Calculated properties

According to RPBE on r²SCAN+rVV10 geometries, a shorted capacitor of polar (Pca21) ZrO2 (001) between B-ended ZrB2(0001) electrodes (8 cation planes thick, AlB2-type ZrB2 strained to fit the film, abrupt single-domain model, polarization counted from cubic fluorite) (remark: not checked against measurements) has an out-of-plane electric field in the film (negative if it opposes the polarization) of 2.7 MV/cm. At the r²SCAN-D4/SMD//B3LYP-D4 with 12 explicit outer waters level, the reaction [Co(C$_6$H$_5$N$_3$)(H$_2$O)$_5$]³⁺ ⇌ [Co(C$_6$H$_5$N$_3$)(OH)(H$_2$O)$_4$]²⁺ + H⁺ in aqueous solution (ligand, in any protonation state: benzotriazole) (remark: the same calculation in ωB97M-V/SMD missed its lab check; the method's mean absolute error on like measurements is 2.6 log units) shows a pKa at 25 °C of -0.7. According to r²SCAN+rVV10, the reaction SiH2(g) + H* → SiH3* (insertion in a surface bond) at a surface Si atom on 3C-SiC(001) 2×1 covered by H (1.52 nm² supercell) (remark: not checked against measurements; no saddle was found; the barrier from the intact adsorbed state is unknown) has an activation barrier (from the start of the path) of 0.00 eV. According to r²SCAN+rVV10, a 6-layer stack of BN in Ab Ca Ab Bc Ab Bc stacking (anion positions in capital letters, lowest atomic plane first) (remark: not checked against measurements) has a mean electrostatic potential at layer 2's atoms minus layer 1's (from the bottom) of -90.5 mV, an electron transfer upward from layer 1 to layer 2 of 3.00 ×10¹² cm⁻², a mean electrostatic potential at layer 3's atoms minus layer 2's (from the bottom) of 123.3 mV, an electron transfer upward from layer 2 to layer 3 of -3.27 ×10¹² cm⁻², a mean electrostatic potential at layer 4's atoms minus layer 3's (from the bottom) of 120.9 mV and an electron transfer upward from layer 3 to layer 4 of -3.26 ×10¹² cm⁻². According to transition-state theory on RPBE with r²SCAN+rVV10's prefactor, a single Mg adatom at a triangular-microfacet step edge (B step) on the (111) face of Ir (remark: the same calculation in r2SCAN+rVV10 missed its lab check on barriers; only a scale, as the barrier is under 3 kT) has a rate per path of hopping on the terrace (250 °C) of 2.1e+11 s⁻¹ and a rate per path of hopping on the terrace (400 °C) of 3.8e+11 s⁻¹. At the transition-state theory on r²SCAN+rVV10 level, the reaction SiHCl3(g) → SiHCl2* + Cl* (dissociative adsorption; SiHCl2 goes to the P atom and Cl to the Si atom) at the two atoms of one dimer (bare Si and bare P) on otherwise hydrogen-covered silicon (001)-(2×1) surface (2.36 nm² supercell) (remark: this method missed its lab check on barriers) shows a log10 of the rate constant of crossing the barrier in s⁻¹ (from the adsorbed state, 800 °C) of 8.7 and a log10 of the rate constant of crossing the barrier in s⁻¹ (from the adsorbed state, 1000 °C) of 9.1. At the HSE06 ΔSCF on r²SCAN+rVV10 geometries level, a C atom (bonded to 3 H and N; C-N 1.46 Å) of intact adsorbed Hf(NMe2)4 on bare monoclinic HfO2(-111) (coverage 0.76 per nm²) (remark: not checked against measurements) shows a core-level C 1s binding-energy shift (relative to C bonded to 3 H and N in gaseous Hf(NMe2)4, a mean over 8 such atoms) of -0.05 eV. According to HSE06, a Zn atom (bonded to 3 O at 1.84 to 2.02 Å; 2.2 Å from the defect's centre; 7.0 Å into the amorphous In3GaZn2O8 from the other interface) at an O vacancy (charge +2; 6.8 Å into the amorphous In3GaZn2O8 from the interface) in a stack of amorphous Al$_2$O$_3$/amorphous In$_3$GaZn$_2$O$_8$ heterostructure (remark: one small model of the interface; includes a wider rearrangement of the stack; an unsure alignment) has an intrinsic-atomic-orbital (IAO) charge of Zn (ground state) of 1.49 e.